Calculated properties

PBEsol gives FeIr3 (space group P4/mmm) (+1.5% biaxial strain in the (001) plane) a density of states within about 0.4 eV of the Fermi level of 1.097 states/eV per atom, a highest zone-centre vibration of the computed cell of 228.6 cm⁻¹, a largest spin moment on one atom of 2.418 μB, an energy relative to the unstrained cell of 9.742 meV/atom and a mean in-plane stress, positive in tension of 7.367 GPa. r2SCAN+rVV10 gives WPtS2Se2 (space group C2/m) a density of states within about 0.4 eV of the Fermi level of 0.334 states/eV per atom and a highest zone-centre vibration of the computed cell of 356.0 cm⁻¹. SCAN gives Ti2Mo2Se5Te3 (space group P3m1) (+3% (0001) biaxial strain) a density of states within about 0.4 eV of the Fermi level of 0.328 states/eV per atom. HSE03 gives Ni6In5Sn (space group R32) ([0001]–[1-100] shear strain: +0.75%) a density of states within about 0.4 eV of the Fermi level of 0.376 states/eV per atom, an energy relative to the unstrained cell of 0.138 meV/atom and a shear stress of 0.357 GPa. AM05 gives RhPt2Al2 (space group C2/m) a density of states within about 0.4 eV of the Fermi level of 0.230 states/eV per atom. PBEsol predicts that BaSrGa2Al2 (space group P4mm) has a density of states within about 0.4 eV of the Fermi level of 0.363 states/eV per atom. LDA predicts that Hf2Ta3NbC6 (space group P-3m1) has a density of states within about 0.4 eV of the Fermi level of 0.294 states/eV per atom. r2SCAN gives Zr3TiP2Se4 (space group Pm) a density of states within about 0.4 eV of the Fermi level of 0.346 states/eV per atom. HSE06 gives Ba2CuPdSn6 (space group Amm2) a density of states within about 0.4 eV of the Fermi level of 0.302 states/eV per atom, a highest zone-centre vibration of the computed cell of 170.0 cm⁻¹ and an energy of mixing from BaPdSn3 and BaCuSn3 in the I4mm structure of -1.922 meV/atom. r2SCAN gives Ti4BC3 (space group Cm) a density of states within about 0.4 eV of the Fermi level of 0.335 states/eV per atom and a highest zone-centre vibration of the computed cell of 686.5 cm⁻¹. PBEsol gives Pb7Ge9 (space group P3m1) a density of states within about 0.4 eV of the Fermi level of 0.315 states/eV per atom. HSE06 gives Cd2GeSiAs4 (space group I-42m) a density of states within about 0.4 eV of the Fermi level of 0.090 states/eV per atom. EV93 gives α-tin (space group Fd-3m) a density of states within about 0.4 eV of the Fermi level of 0.056 states/eV per atom. optB86b-vdW+SOC gives TiPd3Zn2 (space group P4/mmm) a density of states within about 0.4 eV of the Fermi level of 0.544 states/eV per atom, a largest spin moment on one atom of 0.319 μB and a largest orbital moment on one atom, in size of 0.002 μB. TPSS predicts that BaIrGe3 (space group Fmm2) has a density of states within about 0.4 eV of the Fermi level of 0.399 states/eV per atom. r2SCAN gives V3Zn6Al2Ga (space group C2/m) a density of states within about 0.4 eV of the Fermi level of 0.332 states/eV per atom, a highest zone-centre vibration of the computed cell of 355.3 cm⁻¹ and an energy of mixing from VZn2Ga and VZn2Al in the P4/mmm structure of 0.810 meV/atom. r2SCAN gives V2Fe3Al (space group P4/mmm) a density of states within about 0.4 eV of the Fermi level of 0.585 states/eV per atom, a spin polarisation near the Fermi level of 37.93 % and a largest spin moment on one atom of 1.854 μB. optB88-vdW gives MnP-type cobalt arsenide a density of states within about 0.4 eV of the Fermi level of 0.658 states/eV per atom. PBEsol predicts that TaVGa2 (space group Pm) has a density of states within about 0.4 eV of the Fermi level of 0.465 states/eV per atom and a highest zone-centre vibration of the computed cell of 315.7 cm⁻¹. mBEEF gives TaW2C2 (space group C2/m) a density of states within about 0.4 eV of the Fermi level of 0.381 states/eV per atom. TM predicts that HfZrV10 (space group C2/m) (-1.6% (001) biaxial strain) has a density of states within about 0.4 eV of the Fermi level of 1.629 states/eV per atom. TM gives CoRhFeGa (space group Pmmm) a density of states within about 0.4 eV of the Fermi level of 0.517 states/eV per atom, a spin polarisation near the Fermi level of -14.95 % and a largest spin moment on one atom of 2.945 μB. HSE06 gives MgCdZr2Zn2 (space group Imma) a density of states within about 0.4 eV of the Fermi level of 0.438 states/eV per atom and an energy of mixing from MgZrZn and CdZrZn in the P4/nmm structure of -21.17 meV/atom. HSE06 predicts that Ti2NbC2Si (space group P-6m2) has a density of states within about 0.4 eV of the Fermi level of 0.318 states/eV per atom.